low-cristobalite SiO2(101) carrying 4.9 single silanol (≡Si–OH) sites per nm², etch step (*O)3SnF + H2O(g) → (*O)2SnF(OH)···*OH (H2O adding across the Sn-O back bond; Sn in place of the reacting Si atom), in-plane cell area of 1.63 nm² by r2SCAN+rVV10 (remark: charges from the smooth valence density) -> AIM atomic charge of the reacting Sn at the TS geometry 2.58 e, AIM atomic charge of the reacting H at the TS geometry 0.65 e
vacancy-compensated Mg-doped Pca2₁ HfO2, Mg on 3.12% of cation sites and vacancies on 1.56% of O sites, in-plane cell vectors of the polar phase's (111) plane scaled by +1% biaxial strain, own orientation of lowest energy, one special quasi-random Hf31MgO63 cell by PBEsol (remark: not checked against measurements) -> total energy relative to the ferroelectric orthorhombic (Pca2_1) film 0.0 meV per formula unit
argutite (germanium dioxide), indium on the germanium site by DD-RSH-CAM (remark: this method missed its lab check on levels) -> zero-phonon energy for electron capture at a centre of charge 0 3.83 eV, Franck–Condon relaxation energy on electron trapping by the 0 charge state 1.50 eV, mean phonon energy ħω for electron capture at q = 0 60 meV, lower bound on the Huang–Rhys factor S for electron capture in charge state 0 24.9, classical CC-diagram barrier to nonradiative electron trapping by a defect of charge 0 0.90 eV, emission peak energy for radiative electron capture in charge state 0 2.33 eV
loss of OH from MoF4(OH) to give MoF4 in the gas phase by B2GP-PLYP-D3(BJ)//ωB97X-D3(BJ) (remark: not checked against measurements) -> energy required to break the bond at T = 0 K 3.39 eV
the gas-phase abstraction AlF3 + H → AlF2 + HF by PW6B95-D3(BJ)//ωB97X-D3(BJ) (remark: the same calculation in ωB97M-V missed its lab check on activation energies; the saddle lies below the separated products) -> ΔH‡(298 K) relative to separated reactants on the doublet surface 70.1 kJ/mol
monoclinic Hf0.5Zr0.5O2 (P21/c) alloyed with Sc and P at 3.12% and 3.12% of the metal sites, respectively, unstressed, disorder represented by a single Hf15Zr15ScPO64 quasirandom cell by PBEsol (remark: not checked against measurements) -> smallest pseudocubic lattice constant 5.127 Å, intermediate pseudo-cubic cell parameter 5.158 Å, longest cell edge in the pseudocubic setting 5.308 Å
bare Ru(0001) slab, RuO4 adsorbed on a full inhibitor layer of methanesulfonic acid (bound by MeSO3H → CH3SO3* + ½ H2; 5.7 per nm²), supercell area of 1.57 nm² by r2SCAN+rVV10 (remark: not checked against measurements; the adsorbed precursor is ionized, so this holds only at about one per cell) -> energy change on adsorption of the intact molecule (negative if bound) -1.63 eV
periclase (magnesium oxide), chlorine on the oxygen site, defect charge of +1 by PBEsol -> direction-independent on-site spring constant k of chlorine 13.8 eV/Å²
3C-SiC (F-43m) containing 1.5×10²¹ cm⁻³ of substitutional Bi_C (3.12% of the C sublattice), periodic dopants in the neutral charge state, lattice vectors of the r2SCAN-relaxed undoped host, spin-orbit effects omitted by LAK on r2SCAN geometries (remark: not checked against measurements) -> height of the Fermi level above the conduction band bottom in the undoped crystal with the same free-electron density and a uniform neutralising background 0.631 eV
fcc copper by RPBE (remark: not checked against measurements) -> A_FS (sum of spin-up and spin-down) 44.2 Å⁻², mean Fermi velocity v_F 10.8 ×10⁵ m/s, electronic density of states at the Fermi energy, N(E_F) 0.313 states/(eV atom)
wurtzite aluminum nitride, carbon on the nitrogen site, charge +1, spin 1, about C1 symmetry, nucleus: Al with 3 N at 1.84 to 1.87 Å and 1 C at 2.04 Å, 2.04 Å from the atom with the most spin by DD-PBE0 on HSE06 geometries -> ²⁷Al C_Q 10.3 MHz, integrated spin magnetization in the atom's Voronoi volume 0.052 electrons
bare monoclinic HfO2(001), etch step PF3(g) → F (on 2 Hf) + PF2 (on 1 Hf and 1 O) (PF3 breaking its P-F bond), 1.06 nm² cell by r2SCAN+rVV10 (remark: the surface is metastable, as it has a lower form) -> Bader atomic charge of the reacting hafnium atom in the transition-state structure 2.71 e, Bader atomic charge of the reacting oxygen atom in the transition-state structure -1.32 e, Bader atomic charge of the reacting phosphorus atom in the transition-state structure 2.28 e, Bader atomic charge of the reacting fluorine atom in the transition-state structure -0.80 e
unsupported (100) nanosheet comprising 6 cationic layers of orthorhombic Pca21-ZrO2, polar axis: c, adsorbed HCl: 1 per face, cell area: 26 Å² by r2SCAN+rVV10 (remark: not checked against measurements) -> average metal–oxygen bond distance for surface O bonded to 4 cations 2.19 Å, average Bader charge of 4-fold coordinated surface O -1.34 e, mean cation–OH bond distance for 2-fold coordinated OH at the surface 2.14 Å, mean Bader charge q_B of surface OH species shared by 2 metal centres -0.69 e
bare Ir(111), C atom (in C6H5CoO; bonded to O and Co, and to Ir of the surface) of the adsorbed product of the step CoCp(CO)2 → Co(C5H5)(CO)* + CO*, coverage 0.98 per nm² by PBEsol ΔSCF on r2SCAN+rVV10 geometries (remark: its lab check passed, but had no case like this; the product may have lower forms) -> carbon 1s electron binding energy below the Fermi level after calibration against a single experimental peak 285.74 eV
reaction SiH* → H* + Si* on Mo/Si-terminated tetragonal MoSi2(110) by r2SCAN+rVV10//rev-vdW-DF2 (remark: not checked against measurements) -> reaction energy E_rxn, non-interacting separate adsorbates 0.05 eV
clean α-Al2O3(0001) slab, C atom (bonded to 2 H, N and C; one of 4 alike) of intact adsorbed Zr(NEtMe)4, at a coverage of 0.73/nm² by r2SCAN ΔSCF on r2SCAN+rVV10 geometries (remark: its lab check passed, but had no case like this) -> binding energy E_b of the carbon 1s level with respect to the vacuum level of the surface without adsorbates (calibrated to one measured line) 290.57 eV
the reaction SiCl2OH* → SiCl2* + OH* on Ru/Si-terminated CsCl-type RuSi(110) by rev-vdW-DF2 (remark: not checked against measurements) -> reaction energy E_rxn, non-interacting separate adsorbates 0.78 eV
amorphous InGaZnO4 (cooled at 270 K/ps), O atom (bonded to 2 In and 2 Zn at 1.94 to 2.59 Å), defect-free, quenched sample 2 by r2SCAN with semicore states (remark: such values missed their lab check; a learned potential made the glass) -> nuclear quadrupole coupling constant C_Q of ¹⁷O 4.32 MHz
OsO2 (P42/mnm), r2SCAN structure by HSE06 + Boltzmann transport with a constant mean free path (remark: not checked against measurements) -> three-axis-averaged transverse orbital Δρ/ρ(0) at Bℓ = 100 T nm (ℓ the mean free path) 1.0 %, three-axis-averaged transverse orbital Δρ/ρ(0) at Bℓ = 1000 T nm (ℓ the mean free path) 26 %, orbital Δρ_∥/ρ_0 averaged over three axes at Bℓ = 100 T·nm 0.93 %, orbital Δρ_∥/ρ_0 averaged over three axes at Bℓ = 1000 T·nm 15 %
3C-gallium phosphide, gold on the gallium site, overall spin moment 2 μB when the defect charge is 0, 1 μB when it is -1 by r2SCAN + one-dimensional multiphonon theory with HSE06 coupling (remark: the spin is unsure; from an extrapolated curve; other routes probably dominate; such values missed their lab check badly, and real capture can be far faster) -> direct NMP hole capture cross section, 300 K, charge state -1 4.4e-16 cm²
Lu- and Ta-codoped o-Hf0.5Zr0.5O2 (Pca2₁), Lu at 3.12% and Ta at 3.12% of the cation sublattice, zero stress, single Hf15Zr15LuTaO64 SQS, single domain, axis 1 ∥ long axis, axis 3 ∥ P (fluorite reference) by r2SCAN+rVV10 (remark: not checked against measurements) -> 33 component of the piezoelectric strain tensor d -2.4 pm/V, 31 component of the piezoelectric strain tensor d -2.8 pm/V, 32 component of the piezoelectric strain tensor d -2.3 pm/V, 15 component of the piezoelectric strain tensor d -2.7 pm/V, 24 component of the piezoelectric strain tensor d 7.4 pm/V, effective d33,f of a film clamped by its substrate, along c -3.94 pm/V
4H-SiC slab with SiO2-covered polar surfaces, C atom (bonded to 1 H at 1.12 Å and 3 Si at 1.91 to 1.96 Å; bonded to the added H; 0.5 Å into the 4H-SiC from the interface at the C face (000-1) of 4H-SiC) at interstitial H (charge +1; at the interface at the C face (000-1) of 4H-SiC) in a stack by HSE06 ΔSCF (remark: atoms' shifts narrowly missed their lab check; one small model of the interface) -> shift in the carbon 1s core-electron binding energy from its mean inside the pristine 4H-SiC 2.09 eV
monoclinic arsenic telluride, zinc on the arsenic site, Wyckoff letter i, multiplicity 4, bonded to 6 Te, mean bond length 2.88 Å by HSE06 -> r_min(Zn–Te), charge state q = +1 2.55 Å, Zn displacement from the ideal lattice site, charge state +1 0.88 Å, r_min(Zn–Te), charge state q = -1 2.62 Å, Zn displacement from the ideal lattice site, charge state -1 0.67 Å
Si(100)-(2×1), with one H on each dimer atom, surface Si atom (bonded to 3 Si, and to S of the adsorbate; 2.8 Å below the adsorbate-free surface's top heavy atom; one of 2 alike) beside reacted SF4 (split into F2S (on Si) and 2 × F (on Si)), coverage 0.85 per nm² by r2SCAN on r2SCAN+rVV10 geometries (remark: other products may be lower) -> ground-state Bader charge of Si 0.28 e, Si Bader charge (core-hole state, incl. hole charge) -0.89 e, full span of initial-state Si 2p3/2 XPS shifts within the set of like atoms (highest − lowest) 0.12 eV